First-principles data

Crystal & System & Theory & Remark & Oxygen-17 quadrupolar coupling C_Q [MHz] & η$_{Q}$ \\
\hline
amorphous InGaZnO4 & O atom (bonded to 2 In and 1 Ga; 2.79 Å from the defect) at interstitial H (charge -1; as H on metal; nearest metals In at 1.7 Å, Ga at 1.9 Å, Ga at 2.9 Å, In at 3.4 Å and In at 3.5 Å) & r2SCAN & such values missed their lab check; a learned potential made the glass; usually not the lowest form at this charge & 5.28 & 0.51 \\